compound & space group & system & functional & result \\
\hline
(110) Sc$_4$CoCu$_3$ surface & P4/mmm, no. 123 & film thickness 6.7 Å & SevenNet-l3i5 (machine-learned potential) & surface energy 1.02 J/m² \\
(100) MoCoNi$_2$ surface & I4/mmm, no. 139 & film thickness 5.2 Å & GGA-PBEsol & work function 4.73 eV \\